DFT results

crystal, space group, functional, remark, net moment [μB/atom]
trigonal CuNb5B3, P3m1, DFT-r2SCAN, -, 0.00
monoclinic CrP2O7, P21/c, r²SCAN+U, -, 0.20
orthorhombic Ag2SiO3 (silver metasilicate), Cmc21, r²SCAN+rVV10, -, 0.00
monoclinic VNiTeS3, P2/m, r²SCAN+rVV10, the magnetic order is undecided, 0.05